C₁₀H₆N₆O₃ [#2]
functional: r2SCAN+rVV10
C45: 1.0 GPa
C46: 2.3 GPa
C56: 1.4 GPa

Pd₁₅Bi₄Sb [#123]
functional: r²SCAN
ρλ along the worst axis: 14.8 ×10⁻¹⁶ Ω m²

TlHg₂UCl₆ [#225]
functional: r2SCAN+U
effective mass of electrons: 23.00 m₀

Nd₂ZnMnO₆ [#12]
functional: r2SCAN+U
volume: 11.5 Å³/atom

RbNaIn₂Br₆ [#146]
functional: r2SCAN+rVV10 shifted to the HSE06 gap
calculated onset energy in excess of the band gap Eg: 0.28 eV
direct absorption edge (α = 10 μm⁻¹): 2.39 eV
direct absorption coefficient at 589 nm: 0.00 per μm
ideal solar cell efficiency for a 0.5 μm thick absorber with direct absorption only: 12.6 %

Sc₃ZrAs₄ [#65]
functional: r²SCAN
interband ε2 at 0.5 eV: 5.4
interband ε2 at 0.75 eV: 6.1
interband ε2 at 1 eV: 8.6
interband ε2 at 1.25 eV: 8.5
interband ε2 at 1.5 eV: 9.3
interband ε2 at 2 eV: 11

La3AgAl3Ge2 [P-62m]
functional: r²SCAN
interband ε2 at 0.5 eV: 29
interband ε2 at 0.75 eV: 28
interband ε2 at 1 eV: 42
interband ε2 at 1.25 eV: 35
interband ε2 at 1.5 eV: 29
interband ε2 at 2 eV: 25

Mn₂RhZn [#216]
functional: r²SCAN
B0: 132 GPa

MgVPd₁₄ [#123]
functional: r²SCAN
Js: 0.023 T
electron spin polarisation at εF: 33 %

La₂Cu₇Zn₂Al [#10]
functional: r²SCAN
volume: 16.3 Å³/atom

Mn₂AsPO₇ [#8]
functional: HSE
calculated min. direct gap: 4.32 eV

KPu₂F₆ [#139]
functional: r2SCAN+U
interband ε2 at 0.5 eV: 0.00
interband ε2 at 0.75 eV: 0.00
interband ε2 at 1 eV: 0.15
interband ε2 at 1.25 eV: 0.30
interband ε2 at 1.5 eV: 0.58
interband ε2 at 2 eV: 0.24